Formula & Symmetry & System & Method & Remark & Result \\
\hline
wurtzite AlN & P63mc & vacancy on Al's site, charge -3 & PBEsol (partly with r²SCAN force constants) + T-matrix & not checked against measurements; the defect's scattering is probably a little low; a weak resonance can come from the cell's size; a lower structure may have been missed; this charge state may not be the stable one; rough, as a distortion around the defect is nearly unstable & resonance frequency for phonon scattering 2.7 THz \\
Nb dopant on the Ti sublattice at the (100)-plane 180° domain wall in tetragonal PbTiO$_{3}$ & - & with a and b clamped to SrTiO3, charge +1, defect at (0.5, 0.5, 0.5) of the non-polar parent's cell, one defect per 65 Å² of wall, wall moving held flat & HSE06 on r²SCAN+rVV10 geometries & not checked against measurements; may not be converged with the cell's length & activation energy for motion of an equal area of pristine domain wall 0.402 eV \\
KHg & P-1 & r2SCAN structure, axes a < b < c & LAK + Boltzmann transport with a constant mean free path & not checked against measurements & three-axis-averaged transverse orbital Δρ/ρ(0) at Bℓ = 100 T nm (ℓ the mean free path) 3.3 %; three-axis-averaged transverse orbital Δρ/ρ(0) at Bℓ = 1000 T nm (ℓ the mean free path) 59 %; orbital magnetoresistance with field parallel to current (average of three axes, B times mean free path = 100 T nm) 1.7 %; orbital magnetoresistance with field parallel to current (average of three axes, B times mean free path = 1000 T nm) 25 % \\
La–Al co-doped polar o-phase HfO$_{2}$ (Pca2_1) with La on 6.25% and Al on 6.25% of cation sites, compensated by vacancies on 3.12% of O sites & - & stress-free, one quasi-random Hf28La2Al2O62 cell & DFT-HSE06 & not checked against measurements; the polar phase is strongly distorted & lattice constant a 5.271 Å; b-axis lattice parameter 5.055 Å; lattice constant c 5.100 Å \\
the reaction Ta(NH)I3* → TaNI3* + H* on N-terminated ε-TaN(10-11) & - & - & harmonic transition-state theory on r²SCAN+rVV10//rev-vdW-DF2 & the same calculation in rev-vdW-DF2 missed its lab check on barriers; a reactant or product has no intact minimum; further bonds break past the saddle & log10 k$_{b}$ (s⁻¹ per site, unit coverages) at 300 °C -13.5 \\
Ir & Fm$\bar{3}$m, No. 225 & Rh_Ir at the (111) CTB & RPBE on r²SCAN geometries & not checked against measurements & E$_{seg}$ at the site nearest the fault plane, negative for binding -0.035 eV \\
a-SiO$_{2}$ slab with 4.1 surface OH per nm² & - & reaction [C4H12NSi]* + Ru(dmbd)(CO)3 → [C4H12NSi]Ru(dmbd)(CO)2* + CO (Ru(dmbd)(CO)3 = tricarbonyl(2,3-dimethylbutadiene)ruthenium) at a full inhibitor layer of bis(dimethylamino)dimethylsilane (bound by SiMe2(NMe2)2 + H* → SiC4H12N* + C2H7N; 2.1 per nm²), 1.45 nm² cell & r²SCAN+rVV10 & not checked against measurements; an unconfirmed saddle; one patch of a glass that a learned potential made; the slab has a lower form & transition-state energy relative to the separated reactants 1.05 eV; activation barrier from the adsorbed state 1.78 eV \\
clean (110) surface of molybdenum in comparison with amorphous SiO$_{2}$ bearing 4.1 OH per square nanometer & - & initial uptake of Mo(C6H6)2 after the inhibitor acetylacetone (enol) (100 Pa; a layer with a one-molecule gap in each cell wherever it stays), precursor at 10 Pa & transition-state theory on optB88-vdW//r²SCAN+rVV10 (no better than guessing on published processes) & r2SCAN+rVV10 missed its lab check on sticking probabilities; first steps on ideal surfaces, not a film's selectivity; one patch of a glass that a learned potential made; the limits are for a further step that takes 1 s or no time; the slab has a lower form; this approach missed its lab check on selectivity; uptake on Mo(110) is rough; uptake on SiO2 may be too low & lower limit of the common logarithm of the Mo(110)-to-SiO$_{2}$ uptake-rate ratio at 150 °C -21.0; lower limit of the common logarithm of the Mo(110)-to-SiO$_{2}$ uptake-rate ratio at 250 °C -17.5; lower limit of the common logarithm of the Mo(110)-to-SiO$_{2}$ uptake-rate ratio at 350 °C -14.8; upper limit of log10 of the uptake rate on Mo(110) over that on SiO$_{2}$ at 150 °C -17.7; upper limit of log10 of the uptake rate on Mo(110) over that on SiO$_{2}$ at 250 °C -11.8; upper limit of log10 of the uptake rate on Mo(110) over that on SiO$_{2}$ at 350 °C -7.7 \\
cyclo-CH$_{2}$CH$_{2}$CH$_{2}$CHCHCH adsorbed on Ru(10$\bar{1}$1) & - & - & r²SCAN+rVV10//rev-vdW-DF2 & the same calculation in rev-vdW-DF2 missed its lab check & E$_{f}$ (vs. CH$_{4}$(g), H$_{2}$(g)) 4.03 eV \\
HfZrO$_{4}$ & Cmmm, No. 65 & interstitial phosphorus atom (P$_{i}$), with the pure elements as reservoirs & r²SCAN with HSE06 band edges & a lower state may be missing; not checked against measurements & defect formation energy E^f for a mid-gap Fermi level 1.39 eV; q minimizing the formation energy E$_{f}$(q) at E$_{F}$ = E$_{g}$/2 above the VBM 3 e \\
(31$\bar{4}$0) 180° domain wall in wurtzite LiI & - & an IDB* with a kink every 3½ cells, whose step moves those kinks, at +3% biaxial strain across the polar axis & r²SCAN+rVV10 & - & average lithium bond length within a domain 2.785 Å; ⟨d(Li)⟩ at the DW 2.788 Å; d$_{mean}$(Li) at the domain-wall-motion transition state 2.801 Å \\
m-HfO$_{2}$ & - & interstitial nitrogen atom (N$_{i}$), charge +2, spin 1/2, about C1 symmetry, nucleus: O with 1 N at 1.36 Å and 3 Hf at 2.24 to 2.42 Å, 1.36 Å from the atom with the most spin & DD-PBE0 on HSE06 geometries & - & isotropic hyperfine parameter a for ¹⁷O -13.4 MHz; ¹⁷O axial hyperfine parameter b with A∥ = a + 2b -21.9 MHz; quadrupolar coupling constant χ of oxygen-17 -11.9 MHz; spin density integrated over the atom's Voronoi cell 0.113 electrons \\